| Formula | Case | Functional | Remark | Electron optical mass [m_e] | Bare plasma energy [eV] |
|---|---|---|---|---|---|
| Si3Ge in the P-4m2 structure with 3.12% substitution of Ge by Te (3.8×10²⁰ cm⁻³) | neutral dopants arranged periodically in an ordered alloy, fixed undoped r2SCAN cell, without spin-orbit interaction | TASK on r2SCAN geometries | the same calculation in HSE06 missed its lab check; the mass is rough, as the band is strongly mixed; the sampled k-points may miss some valleys | 0.448 | 1.52 |
| BAs (F-43m) with 6.25% of the B atoms replaced by Sn (2.3×10²¹ cm⁻³) | neutral dopants in a periodic supercell, undoped r2SCAN lattice parameters, without SOC | HSE06 on r2SCAN geometries | this method missed its lab check | 0.395 | 2.82 |
| HfS2 (P-3m1) with Br on 5.56% of the S sites (1.7×10²¹ cm⁻³) | bulk layered crystal, periodic array of neutral dopants, at the undoped r2SCAN+rVV10 lattice, no spin-orbit coupling | TASK on r2SCAN+rVV10 geometries | the same calculation in HSE06 missed its lab check | 0.771 | 1.72 |
| CdTe (F-43m) with Cl on 3.12% of the Te sites (4.5×10²⁰ cm⁻³) | periodic array of neutral dopants, at the undoped r2SCAN+rVV10 lattice, no spin-orbit coupling | LAK on r2SCAN geometries | the same calculation in HSE06 missed its lab check; the sampled k-points may miss some valleys | 0.392 | 1.26 |
| antimony-doped anatase TiO2 (I41/amd), 6.25% Ti-site substitution, 1.8×10²¹ cm⁻³ | neutral dopants in a periodic supercell, undoped r2SCAN lattice parameters, without SOC | LAK on r2SCAN geometries | the same calculation in HSE06 missed its lab check | 1.17 | 1.47 |